First-principles data

BaO₈V₂Zn₂ (101̄1) surface (P3̄, No. 147), outermost layer O, subsurface Zn | r2SCAN | surface formation energy 0.42 J m-2
CuSnF6 (P-1), (010) surface, ending in F over 2 F, from the bulk band edges | r2SCAN | ionization energy 8.48 eV
CaF₈Sb₂ (C2/m, No. 12), neutral fluorine monovacancy (V_F), 4i site at (0.39, 0, 0.08), F-rich conditions | r²SCAN+rVV10 | energy of formation 4.95 eV
Ge₂MgTb₂ (110) surface (P4/mbm, No. 127), outermost layer 2 Mg, subsurface Tb and, on the other side, outermost layer Tb, subsurface Ge | r2SCAN | mean surface excess energy per unit area 1.47 J m-2 | average of the principal surface stresses (mean of both faces, tension positive) 0.9 N/m